Calculated properties

Calculations on La4Pt4MgIn (P4/m) with r2SCAN (remark: doubtful) yield an alloy formation enthalpy from the P4/mbm parent compounds La2Pt2In and La2Pt2Mg of -2.431 meV atom⁻¹.